Computed values

| Crystal | Space group | Theory | Debye temperature derived from elastic moduli [K] |
|---|---|---|---|
| CdCu₂SiSe₂Te₂ | Fmm2, #42 | GGA-PBEsol | 231.9 |
| Pt₃Mo | Pm3̄m, #221 | rev-vdW-DF2 | 319.8 |
| Al₂SnCo | Cmcm, #63 | GGA-PBEsol | 391.8 |
| PdK₂O₂ | Immm, #71 | GGA-PBEsol | 279.6 |
| VPt3 | Pmmn | SevenNet-0 (machine-learned potential) | 251.5 |
| Cd2SnS3 | Immm | PET-OMAD-S (machine-learned potential) | 271.8 |
| C49 HfGe₂ | - | GGA-PBEsol | 341.3 |
| YbTlSe₂ | P6₃/mmc, #194 | GGA-PBEsol | 195.3 |
| SnPdS | Pca2₁, #29 | r²SCAN | 325.4 |
| Ru₃Ni₂ | Immm, #71 | r²SCAN | 503.6 |
| Sc₂AgAsSe₂ | I4̄m2, #119 | GGA-PBEsol | 136.8 |
| Nb3AlN | Cmcm | GGA-PBEsol | 490.0 |
| BaNiPb2 | Cmcm | r²SCAN | 177.5 |
| IrLaSi₂ | Cmcm, #63 | GGA-PBEsol | 315.4 |
| BaHSeI | P6₃mc, #186 | GGA-PBEsol | 106.7 |
| PdLaAs | P6̄m2, #187 | SOGGA | 281.5 |